Formula	Symmetry	Theory	Calculated absorption onset relative to the band gap [eV]	Direct absorption edge (α = 10 μm⁻¹) [eV]	Coefficient of direct absorption for 589 nm light [per μm]	η<sub>max</sub> of an ideal 0.5 μm thick solar cell (direct transitions only) [%]
VO(S<sub>2</sub>O<sub>7</sub>)(SO<sub>4</sub>)	P-1	r²SCAN+rVV10 shifted to the HSE06 gap	0.01	0.86	0.33	22.7
HgZnSe<sub>2</sub>	I-42d	r²SCAN+rVV10 shifted to the HSE06 gap	0.06	2.43	7.8	29.7
PbMoCl<sub>6</sub>	C2/c	r²SCAN+U+rVV10 shifted to the HSE06 gap	0.07	2.43	0.28	21.0
CuAlAt<sub>4</sub>	I-4	r²SCAN+rVV10 shifted to the HSE06 gap	0.04	3.38	0.00	9.4